DFT results

| formula | symmetry | experiment | method | remark | K0 [GPa] |
|---|---|---|---|---|---|
| tetragonal Ag1 Na1 S4 Sn1 Zn1 | I4̄ | - | B3LYP | - | 43 |
| rhombohedral Cl1 Na1 S1 Sr1 | R3m | - | PET-OMat-S (machine-learned potential) | - | 25 |
| triclinic Al1 Cu1 In1 Li1 S2 Te2 | P1 | - | PET-OMAD-S+D3(BJ) (machine-learned potential) | - | 49 |
| monoclinic Ga1 In1 N6 Y4 | Cm | - | DFT-PBEsol | - | 132 |
| Y2PtAl3 | R-3m | - | MACE-MPA-0 (machine-learned potential) | - | 93 |
| cotunnite-type PbBr2 | Pnma | - | DFT-r2SCAN | - | 20 |
| cubic Hg1 K1 Na1 Te1 | F4̄3m | - | PET-OMat-S (machine-learned potential) | - | 17 |
| Li2Be2PSb | P4mm | - | DFT-PBEsol | - | 53 |
| monoclinic Br1 Ga1 I1 | C2/m | - | vdW-DF-cx | - | 11 |
| InSiTe3 | R-3 | - | rVV10 | - | 28 |
| tetragonal Co1 Ga2 | P4/mmm | - | MACE-MPA-0 (machine-learned potential) | - | 125 |
| AgCuAl2S4 | I-42m | - | PET-OMAD-S (machine-learned potential) | - | 80 |
| CuInSe2 | P3m1 | CuInSe2 (chalcopyrite, I-42d): bulk modulus 53.6 GPa | DFT-r2SCAN | - | 57 |
| monoclinic Br5 Sb1 Sr4 | C2/m | - | DFT-PBEsol | - | 14 |
| orthorhombic Ga1 In1 Se2 | Pmn2₁ | - | DFT (LDA) | - | 41 |
| RbMgScCl6 | P312 | - | PET-OMAD-S (machine-learned potential) | - | 18 |
| MnFe2Pb3 | Cmmm | - | DFT-PBEsol | - | 81 |
| tetragonal Au2 Pd1 Sn1 | I4̄m2 | - | DFT-PBEsol | - | 145 |
| RbSiH3 | P21/m | - | DFT (LDA) | - | 17 |
| KTl3F4 | Pm | - | PET-MAD-S 1.6 (machine-learned potential) | - | 22 |
| orthorhombic Fe2 Pd1 | Cmmm | - | DFT-r2SCAN | doubtful: it relaxed to a cell whose proportions differ from the given one's by over 8% | 172 |
| rhombohedral Cl6 Li1 Na1 Sr2 | R3 | - | PET-OMAD-S (machine-learned potential) | - | 21 |
| rhombohedral S2 Sb2 Te1 | R3̄m | - | PET-OMAD-S+D3(BJ) (machine-learned potential) | - | 46 |
| orthorhombic Ge2 Hf1 Nb1 Ta2 | Cmcm | - | DFT-PBEsol | - | 179 |
| rhombohedral As1 Sc2 Se1 | R3̄m | - | MACE-MPA-0 (machine-learned potential) | - | 72 |
| monoclinic Rh1 Sc5 | C2/m | - | PET-MAD-S 1.6 (machine-learned potential) | - | 64 |
| hexagonal Ge1 Pd3 Pt3 Si2 | P6̄ | - | SevenNet-0 (machine-learned potential) | - | 171 |
| trigonal Al2 In1 N6 Sc3 | P3̄m1 | - | DFT-PBEsol | - | 219 |
| monoclinic Mo6 Nb1 Ta1 Ti4 | Cm | - | PET-OMat-S (machine-learned potential) | - | 183 |
| cubic In2 Ir1 Rh1 | Fm3̄m | - | PET-MAD-S 1.6 (machine-learned potential) | - | 156 |
| orthorhombic C2 Li1 N3 | Cmcm | - | MACE-MPA-0+D3(BJ) (machine-learned potential) | - | 33 |
| Hf3S5Te | R3 | - | PET-OMat-S+D3(BJ) (machine-learned potential) | - | 34 |